{"compound": "monocation [Al(C₂H₄NO₂)₂(H₂O)₂]⁺ in water solution", "system": "octahedral, singlet, ligand bound by 2 amine N and 2 carboxyl O; ligand, in any protonation state: glycinate", "method": "B3LYP-D4/C-PCM with no outer waters", "O–H bond length of the H with the most positive partial charge [Å]": 0.972, "zero-point energy [kJ mol⁻¹]": 510.2, "coordination number of the Al center": 6}
{"compound": "Hf,C-codoped wurtzite AlN with 2.08% of the cation sites occupied by Hf and 2.08% of the anion sites by C", "system": "zero stress, one Al₄₇HfCN₄₇ special quasirandom structure (SQS), single-domain", "method": "DFT-LDA", "remark": "the same calculation in r2SCAN+rVV10 missed its lab check", "piezoelectric tensor component d33 [pm/V]": 7.1, "piezoelectric tensor component d31 [pm/V]": -2.8, "piezoelectric tensor component d15 [pm/V]": -3.0, "d33,f (clamped film, along c) [pm/V]": 5.31}
{"compound": "B in place of one Ti atom 2.2 Å below the TiN(100) surface", "system": "boron relaxes away from the ideal site", "method": "BEEF-vdW on rescaled rev-vdW-DF2 geometries", "remark": "the same calculation in rev-vdW-DF2 missed its lab check on pure metals; run without spin, though it may be magnetic", "E_form(B_Ti) with respect to BH₃(g) − 3/2 H₂(g) and solid Ti [eV]": 3.05}
{"compound": "180° DW on (314̄0) in wurtzite-type BN", "system": "IDB* with kinks 3.5 u.c. apart, migration step = shift of the existing kinks, +2% biaxial strain ⊥ c", "method": "DFT (PBEsol)", "remark": "not checked against measurements", "domain wall formation energy (DWE) [mJ/m²]": 827.2, "domain-to-domain polarization change, ΔP [μC/cm²]": 413.5}
{"compound": "Ti-substituted Hf₀.₅Zr₀.₅O₂ (monoclinic, P21/c) with a Ti cation fraction of 25%", "system": "zero pressure, one Hf₁₂Zr₁₂Ti₈O₆₄ SQS", "method": "r²SCAN+rVV10", "effective coordination number of O": 3.3, "d_mean(O), bond length [Å]": 2.093}
{"compound": "non-crystalline In-Ga oxide of metal composition In:Ga = 3:1", "system": "O atom (bonded to 4 In; 3.27 Å from the defect) at interstitial H (charge +1; as a hydroxyl; nearest metals Ga at 2.3 Å, In at 2.6 Å, In at 2.8 Å, In at 3.0 Å and In at 3.0 Å)", "method": "LAK on r²SCAN geometries", "remark": "such values missed their lab check; a learned potential made the glass", "C_Q(¹⁷O) [MHz]": 0.67}
{"compound": "gas-phase reaction ZrCl3(OiPr) → ZrCl3 + OiPr", "method": "ωB97M(2)//PBE0-D3(BJ)", "remark": "not checked against measurements", "bond dissociation enthalpy, ΔH_298 [kJ mol⁻¹]": 501.1}
{"compound": "Sr₂Nb₅O₉", "space_group": "P4/mmm", "system": "r2SCAN-optimized geometry", "method": "PBEsol + Boltzmann transport with a constant relaxation time", "remark": "the same calculation in r2SCAN missed its lab check on Hall coefficients for a constant mean free path; so anisotropic that a polycrystal's value can lie far from the mean", "ordinary RH at 295 K (H ∥ a, low-field limit, negative if electron-like) [×10⁻¹⁰ m³/C]": -6.11, "low-field ordinary RH (295 K, H ∥ c) [×10⁻¹⁰ m³/C]": -3.54, "orientation-averaged normal Hall coefficient at 295 K (low field, negative for n-type conduction) [×10⁻¹⁰ m³/C]": -5.25}
{"compound": "sinoite (disilicon dinitride oxide)", "system": "Pᵢ migration, path: the lowest for long-range travel along one line, charge -1", "method": "r2SCAN meta-GGA", "remark": "not checked against measurements", "migration barrier [eV]": 1.49, "activation volume for migration (positive when the barrier increases with pressure) [Å3]": -5.5, "rate of change of the diffusion barrier with equibiaxial tensile strain in the (001) plane [meV/%]": 115, "strain derivative of the migration barrier for uniaxial stress along [100] (tensile strain positive) [meV/%]": 31}
{"compound": "(0001)-oriented hexagonal La₂O₃ with a hydroxylated surface (OH coverage: 10.0 nm⁻²)", "system": "band of the bend of OH bonded to three La (mixed with the bend of OH bonded to two La; the 5th highest in wavenumber of 6 such; 6 modes per cell), in-plane cell area of 1.2 nm²", "method": "DFT (PBEsol)", "remark": "not checked against measurements; one of several forms of this termination; rough, from few k-points", "IR intensity per cell summed over both in-plane directions [km/mol]": 830}
{"compound": "tetragonal (P42/nmc) Hf0.5Zr0.5O2 with Sc on 12.5% of the cation sites and compensating vacancies on 3.12% of the O sites", "system": "stress-free, one quasi-random Hf14Zr14Sc4O62 cell", "method": "HSE06 hybrid DFT", "remark": "the same calculation in r2SCAN+rVV10 missed its lab check", "mean strain-clamped static permittivity, electronic plus ionic": 47.8, "smallest principal component of the clamped static dielectric tensor": 20.2, "intermediate principal static dielectric constant at constant strain": 50.7, "largest principal static dielectric constant at fixed strain": 72.6}
{"compound": "titanium aluminide", "space_group": "P4/mmm", "system": "N bound to the Al vacancy", "method": "RPBE on rescaled r²SCAN geometries", "remark": "not checked against measurements; run without spin, though r2SCAN would give the crystal moments", "base-10 logarithm of the number of vacancies per host atom needed to bind half of the nitrogen atoms at 100 °C": -10.6, "base-10 logarithm of the number of vacancies per host atom needed to bind half of the nitrogen atoms at 400 °C": -6.1, "base-10 logarithm of the number of vacancies per host atom needed to bind half of the nitrogen atoms at 800 °C": -4.1}
{"compound": "clean RuAl(110) slab", "system": "surface Al atom (bonded to 6 Ru and 4 Al, and to Ga of the adsorbate; 0.1 Å below the adsorbate-free surface's top heavy atom; one of 2 alike) beside reacted GaEt3 (split into C2H5Ga (on Al and Ru) and 2 × C2H5 (on Ru)), adsorption density 1.00 nm⁻²", "method": "PBEsol ΔSCF on r²SCAN+rVV10 geometries", "remark": "its lab check passed, but had no case like this; other products may be lower", "Al 2p3/2 relative binding energy (substrate line set to zero) [eV]": 0.71}
{"compound": "InGaZnO₄ (R3m) doped with germanium to 7.7×10²⁰ atoms/cm³ (6.25% of the zinc sites)", "system": "Ga/Zn layer-ordered crystal, periodic neutral dopants, pristine r2SCAN cell, no SOC", "method": "LAK on r²SCAN geometries", "remark": "the same calculation in HSE06 missed its lab check", "ΔEBM (pristine host, rigid-band model, equal electron density) [eV]": 1.409, "optical mass m_opt of the unperturbed host bands filled to the same electron concentration [m_0]": 0.497, "unscreened ħω_p (undoped host, rigid bands, same electron concentration) [eV]": 2.06}
{"compound": "tungsten disilicide", "space_group": "I4/mmm", "system": "C11b, uniaxial tension along [001] superimposed on a constant 8 GPa hydrostatic pressure, remaining stresses relaxed, stress and strain zeroed at the hydrostatic state", "method": "r2SCAN meta-GGA", "remark": "past the first instability in r2SCAN", "minimum acoustic wave modulus ρv_min² (10% strain in tension) [GPa]": 113.7, "minimum acoustic wave modulus ρv_min² (15% strain in tension) [GPa]": 48.9}
{"compound": "a-InGaZnO₄ at a low density of 5.24 g/cm³", "system": "Ga atom (bonded to 4 O; 1.92 Å from the defect) at an O vacancy (charge +2; the missing O was bonded to 1 In, 2 Ga and 1 Zn; nearest metals Ga at 1.9 Å, Ga at 2.0 Å, Zn at 2.1 Å, In at 2.5 Å and Zn at 3.7 Å)", "method": "r2SCAN meta-GGA", "remark": "such values missed their lab check; a learned potential made the glass; includes a lasting rearrangement of the glass", "quadrupole interaction constant C_Q of the ⁷¹Ga nucleus [MHz]": 11.4, "electric field gradient asymmetry parameter": 0.68}